Ga4As3N in P-43m / r²SCAN / energy relative to the composition-weighted average of GaN and GaAs in their F4̄3m forms 220.3 meV per atom